Computed values

In₀.₁₂₅Ga₀.₈₇₅N/In₀.₀₆₂₅Al₀.₁₈₇₅Ga₀.₇₅N heterojunction on a (0001) In₀.₁₂₅Ga₀.₈₇₅N substrate | HSE06 + spin-orbit coupling | conduction band offset (In₀.₀₆₂₅Al₀.₁₈₇₅Ga₀.₇₅N relative to In₀.₁₂₅Ga₀.₈₇₅N) 0.346 eV | computed band gap Eg of In₀.₁₂₅Ga₀.₈₇₅N 2.689 eV | computed band gap Eg of In₀.₀₆₂₅Al₀.₁₈₇₅Ga₀.₇₅N 3.217 eV
In0.625Ga0.375P/AlAs0.5P0.5 on GaAs(001) | HSE06 + spin-orbit coupling | conduction band offset (AlAs₀.₅P₀.₅ relative to In₀.₆₂₅Ga₀.₃₇₅P) -0.107 eV | valence band offset (In₀.₆₂₅Ga₀.₃₇₅P relative to AlAs₀.₅P₀.₅) 0.284 eV | computed band gap Eg of In₀.₆₂₅Ga₀.₃₇₅P 1.745 eV | computed band gap Eg of AlAs₀.₅P₀.₅ 1.923 eV